First-principles data

When the reaction WBr5(gas) + 5/3 NH3(gas) ⟶ W(solid) + 5/6 N2(gas) + 5 HBr(gas) is calculated with CCSD(T) with measured sublimation enthalpies, the reaction enthalpy at 298 K is 1.02 eV. We ran CCSD(T) with measured sublimation enthalpies on the reaction Mo(CH2CHCH2)Cp(CO)2(g) + 14/3 O3(g) → Mo(s) + 6 CO2(g) + 4 CO(g) + 5 H2(g) and found that its reaction enthalpy at 298 K is -34.77 eV.